First-principles data

| compound | symmetry | functional | result |
|---|---|---|---|
| CeOs2B2C | I4/mmm | r2SCAN meta-GGA | density 12.03 g/cm³; energy above competing phases 117 meV/atom; cohesive energy 7.03 eV/atom; states at Fermi level 0.58 per eV per atom |
| Cs2PtHg | P-3m1 | DFT (PBE) | density 6.43 g/cm³; energy above competing phases -63 meV/atom; cohesive energy 1.99 eV/atom; states at Fermi level 0.32 per eV per atom |
| rhombohedral Bi2 Cd1 Cl12 Cs4 | R-3m | r²SCAN+rVV10 | density 4.08 g/cm³; energy above competing phases -1 meV/atom; cohesive energy 3.15 eV/atom |
| tetragonal Cd1 Eu2 Li1 | I4/mmm | r2SCAN meta-GGA | density 5.74 g/cm³; energy above competing phases 17 meV/atom; cohesive energy 1.93 eV/atom; states at Fermi level 0.93 per eV per atom |
| orthorhombic C2 Gd1 Mn1 | Amm2 | r2SCAN meta-GGA | density 7.50 g/cm³; energy above competing phases -31 meV/atom; cohesive energy 5.95 eV/atom; states at Fermi level 0.28 per eV per atom |
| cubic Be1 F6 Th1 | Fm-3m | r2SCAN meta-GGA | density 4.66 g/cm³; energy above competing phases 217 meV/atom; cohesive energy 5.75 eV/atom |
| Y3Ga5 | Fdd2 | DFT (PBE) | density 5.66 g/cm³; energy above competing phases 117 meV/atom; cohesive energy 3.77 eV/atom; states at Fermi level 0.73 per eV per atom |
| rhombohedral Br1 Rb3 Te1 | R3c | r²SCAN+rVV10 | density 3.06 g/cm³; energy above competing phases 94 meV/atom; cohesive energy 2.71 eV/atom |